Simulation summary

- Al2Pd2La [P4/nmm]: r2SCAN+rVV10 net magnetic moment 0.00 μB per atom
- Sn2Li2Se3 [C2/m]: r2SCAN+rVV10 formation energy -0.83 eV per atom